Computed values

Sn$_3$HfO$_8$ in #10, Ga-on-Sn substitution (GaSn) (site 2 of 2), 1 in 6
functional: PBE
remark: doubtful
total spin moment per cell: 0.151 μ_B
maximum site-projected spin moment: 0.031 μ_B